Computed values

When the F_O-Va_Si associate in low quartz (SiO2) (charge -3, atom: Si with 1 F at 1.58 Å and 3 O at 1.61 to 1.63 Å, 1.6 Å from the defect) is calculated with r²SCAN ΔSCF (remark: such values missed their lab check; the frozen core may make Si's shifts 10 to 20% too large), the final-state contribution to the Si 2p core-level shift relative to the perfect crystal is 0.11 eV.
We ran RPBE on Co segregant at the Ti-terminated Ir(111)/TiN(111) coincidence interface (Γ = 1/1.02 atoms/nm², 16:13 interface supercell, twisted by 13.9°, TiN lattice strained 0.8% and 0.8%) (remark: the same calculation in r2SCAN missed its lab check; an idealized interface, with no sites tried inside the TiN; the conductor would break within itself first) and found that its effect of solute on work of separation, per solute atom, Rice-Wang (positive = cohesion-enhancing, negative = embrittling), TiN-side fracture surface carrying the solute is 0.50 eV.
When the (323) twin boundary in θ-CuAl2 is calculated with r²SCAN, the r_max of interstitial sites (site centre to nearest nucleus) is 2.07 Å.
When a Zn_C center in 4H-SiC (4H phase, 1×10²⁰ cm⁻³ defects on C h sites, charge state -1, 1 unpaired spin each, without free-carrier scattering, orientationally averaged) is calculated with HSE06 (partly with r²SCAN force constants) + T-matrix and Boltzmann transport (remark: the same calculation in r2SCAN missed its lab check on dopants that give free carriers; the defect's scattering is probably a little low; leaves out scattering by the defect's spin or reorientation; rough, as its electronic state depends on the k-points), the decrease in the lattice contribution to the thermal conductivity at room temperature is 79 % and the excess thermal resistivity at room temperature is 7.9 m K/kW.
We ran CCSD(T)//ωB97X-D3(BJ) on the gas-phase dissociative electron attachment e⁻ + TaHF → TaF + H⁻ (remark: not checked against measurements; a ground state's spin is unsure; spin-contaminated) and found that its thermodynamic threshold energy at 0 K is 1.93 eV.
When dissociative electron attachment to gas-phase RhOI yielding O⁻ and RhI is calculated with CCSD(T)//ωB97X-D3(BJ) (remark: not checked against measurements; some of this molecule's thresholds have a large triples correction), the thermodynamic threshold energy at 0 K is 2.47 eV.
When gaseous Ru(CO)3(thf) (name: tricarbonyl(tetrahydrofuran)ruthenium) is calculated with ωB97M-V without VV10//ωB97X-D3(BJ), the permanent dipole moment (PDM) is 7.37 D.
We ran LAK ΔSCF on r²SCAN geometries on an In atom (with a share of the trapped electrons; neighbours O at 2.15, 2.18, 2.21 and 2.29 Å; nearest metal In at 3.12 Å; 3.82 Å from the defect) at interstitial H (charge -1; as a hydroxyl; nearest metals In at 2.6 Å, In at 2.6 Å, In at 3.2 Å, Ga at 3.2 Å and In at 3.3 Å) in amorphous InGaO_x (In/Ga = 3/1) (remark: not checked against measurements; a learned potential made the glass; it may ionize in a larger cell; metals trap two of the electrons, and in HSE06 such forms are almost never as stable as charge +1; without the cell's charged background, about 0.2 eV higher per unit of positive charge) and found that its In 3d XPS binding energy shift vs. the mean over In atoms in the defect-free film is -0.28 eV.
When gaseous NbF4(NCO) is calculated with PBE0-D3(BJ), the dipole moment of the molecule, μ is 0.97 D, the HOMO energy level is -10.09 eV, the calculated HOMO-LUMO separation is 6.54 eV, the ZPE is 59.2 kJ/mol, the S°(298 K) is 401 J/(mol K) and the harmonic wavenumber of the strongest infrared band is 2374 cm-1.
When the surface reaction CCCHCHCHCC_ads → CHCHCC_ads + CHCC_ads over Mo(110) is calculated with rev-vdW-DF2 (remark: not checked against measurements), the reaction energy relative to isolated adsorbed species, without coadsorbate interactions is -0.12 eV.
We ran r²SCAN+rVV10 on an isolated slab with 3 metal-atom layers built from bulk P42/nmc Hf0.5Zr0.5O2 in the (001) orientation (pristine surface, alternating planes of hafnium and zirconium, indexed using lattice parameters 3.6, 3.6 and 5.2 Å) (remark: the same calculation in HSE06 missed its lab check; the k-mesh can miss a band edge) and found that its ionisation energy from the bulk band edge (mean of both faces) is 7.99 eV.
We ran RPBE ΔSCF on r²SCAN+rVV10 geometries on a Mo atom (in ClMoO2; bonded to 2 O and Cl, and to O of the surface) of reacted MoO2Cl2 (split into ClMoO2 (on O and Ru) and Cl (on Ru)) on Ru(0001) with one hcp-bound O atom per four top-layer Ru atoms (2×2 periodicity) (adsorbate coverage of 0.99 per nm²) (remark: its lab check passed, but had no case like this; its calibration, in a metal, may not carry over; other products may be lower; less sure for a transition metal in a compound) and found that its Mo 3d5/2 XPS peak position on a Fermi-referenced binding-energy scale calibrated with one measured line is 229.73 eV.
When the gas-phase dissociative ionization e⁻ + SeCl(NEtMe) → Se(NEtMe) + Cl⁺ + 2 e⁻ is calculated with r²SCAN-D4//ωB97X-D3(BJ) (remark: not checked against measurements), the thermodynamic threshold energy at 0 K is 15.61 eV.
We ran ωB97M-V/SMD//B3LYP-D4 on the first transition state in the aqueous cleavage of the Si-Si bond of SiH-Si across the dimer of a nine-atom cage cut from Si(100) and capped with H (a cluster model of silicon) by water (3 further explicit waters, in pure water, direct path with no adduct; at this point: Si-O forms, Si-Si breaks and H transfer) and found that its Wiberg bond order between the central Si and the leaving Si is 0.48, its q_IAO(central Si) is 0.48 e, its IAO partial charge of the leaving silicon atom is -0.24 e and its bond order (Wiberg) of the nascent Si–O bond is 0.43.
We ran HSE06 on r²SCAN geometries on Cu on Ge's site at the 30° Shockley partial in Ge (space group Fd-3m) (Burgers vector 1/6⟨112⟩, line along ⟨110⟩, glide plane (111), core structure: glide set, with its core atoms paired along the line, one defect per 16.1 Å of line) (remark: the same calculation in r2SCAN missed its lab check in Si; an electronic state is unsure) and found that its defect–dislocation binding energy at E_F = E_V + 0.11 eV, positive for attraction is 1.21 eV and its defect–dislocation binding energy at E_F = E_V + 0.61 eV, positive for attraction is 0.90 eV.
When the gas-phase addition VOCl3 + N2H4 → V(NH2NH)(OH)Cl3 is calculated with transition-state theory with Eckart tunneling on PBE0-D3(BJ)//ωB97X-D3(BJ) (remark: not checked against measurements; may be far slower at low pressure), the log10(k_∞/cm³ molecule⁻¹ s⁻¹) at 100 °C is -25.3, the log10(k_∞/cm³ molecule⁻¹ s⁻¹) at 200 °C is -23.3, the log10(k_∞/cm³ molecule⁻¹ s⁻¹) at 300 °C is -21.9 and the log10(k_∞/cm³ molecule⁻¹ s⁻¹) at 400 °C is -20.8.
When the etch step (*Si)2(*SiF)GeF + HF(g) → (*Si)2GeF2 + *SiHF (HF breaking the Ge-Si dimer bond) on Si0.5Ge0.5(100)-(2×1) with its dimer atoms each bearing one F (Ge site with initial d(Ge–F) = 1.74 Å and d(Ge–Si) = 2.40, 2.41, 2.46 Å, 1.22 nm² supercell) is calculated with HSE06-D3(BJ)//r²SCAN+rVV10 (remark: r2SCAN+rVV10 missed its lab check on barriers; one random arrangement of the alloy), the activation barrier relative to the adsorbed state is 1.59 eV, the relative energy of the transition state, with the separated reactants as zero is 1.26 eV and the E_b,rev is 1.86 eV.
When the gas-phase reaction Si(CH3)3(N(CH3)2) → Si(CH3)3(N(CH2)(CH3)) + H is calculated with CCSD(T)//PBE0-D3(BJ) (remark: not checked against measurements), the molar enthalpy of reaction at 298 K is 379.3 kJ/mol.
When Al(CH3CH(CH2)CH3)Cl2 adsorbed on Al/Ir-terminated IrAl(110) is calculated with detailed balance with unit sticking on RPBE//rev-vdW-DF2 (remark: the same calculation in rev-vdW-DF2 missed its lab check on binding energies), the log10(k_des/s⁻¹) at 200 °C is 10.6, the log10(k_des/s⁻¹) at 300 °C is 11.9 and the log10(k_des/s⁻¹) at 400 °C is 12.8.
When H2 adsorbed on a full inhibitor layer of HCOOH (bound by HCOOH + OH* → CHO2* + H2O; 4.5 per nm²) on amorphous Al2O3 surface bearing 7.2 OH groups per nm² (supercell area of 1.11 nm²) is calculated with r²SCAN+rVV10 (remark: this method missed its lab check on layers' densities and losses; one patch of a glass that a learned potential made; the slab has a lower form), the energy change on adsorption of the intact molecule (negative if bound) is -0.07 eV.
We ran r²SCAN+rVV10//rev-vdW-DF2 on the reaction SiI* + H* → HI* + Si* on Ni/Si-terminated NiSi(010) (axes b < a < c) (remark: not checked against measurements) and found that its reaction energy relative to isolated adsorbed species, without coadsorbate interactions is 1.61 eV.
We ran r²SCAN on interstitial N in monoclinic HfO2 (space group P21/c) (charge 0, at a 3-fold site of O, C1 symmetry) and found that its bond length r(N–O) in the defect centre is 1.403 Å and its total magnetic moment (spin contribution) is 1 μ_B.
We ran r²SCAN+rVV10 with HSE06 band edges on a Ru_i center in 2H-WSe2 (space group P63/mmc) (atoms exchanged with reservoirs of the pure elements) (remark: a lower state may be missing; not checked against measurements) and found that its formation energy for E_F in the middle of the band gap is 3.78 eV and its lowest-formation-energy charge state at midgap is 0.00 e.
We ran r²SCAN+rVV10 on pyridine adsorbed on bare InP(110) (0.68 intact molecules per nm²) (remark: this method missed its lab check) and found that its adsorption energy (negative if bound) is -1.30 eV.